We ran ωB97X-D3(BJ) on gaseous CBrI3⁺ (doublet, rearranged, cation of: bromotriiodomethane) and found that its lowest Hirshfeld spin population on one I atom is 0.00 and its highest Hirshfeld spin population on one I atom is 0.49.
We ran r2SCAN on an O atom (bonded to 4 In at 2.13 to 2.30 Å) in In$_2$O$_3$ (amorphous) (defect-free, quenched sample 2) (remark: such values missed their lab check; a learned potential made the glass) and found that its quadrupole coupling C_Q of ¹⁷O is 2.30 MHz and its field-gradient asymmetry η is 0.73.
When interstitial O in PtAl [P213] is calculated with RPBE + defect scattering theory (remark: not checked against measurements; only the initial slope, as a whole at.% may add far less; spin-orbit coupling would change it), the residual resistivity in the dilute limit is 83.2 μΩ cm per at.%.
When one Mn atom adsorbed on the Ta-terminated side of a clean θ-TaN(0001) slab is calculated with rev-vdW-DF2, the distance to the nearest Ta atom (at the easiest hop's saddle) is 2.59 Å, the height above the clean surface's outermost atom (at the easiest hop's saddle) is 2.08 Å, the Bader charge (at the easiest hop's saddle) is -0.03 e and the magnitude of its Hirshfeld spin moment (at the easiest hop's saddle) is 3.87 μB.